Simulation summary

| compound | case | functional | remark | average high-frequency dielectric constant ε<sub>∞</sub> |
|---|---|---|---|---|
| tetragonal (P42/nmc) Hf0.5Zr0.5O2 with Ti on 12.5% of the cation sites | clamped to the polar phase's (111) plane at -2% biaxial strain, in its own lowest orientation, one quasi-random Hf14Zr14Ti4O64 cell | r2SCAN+rVV10 | not checked against measurements; the tetragonal cell is distorted, and is tetragonal only on average | 5.05 |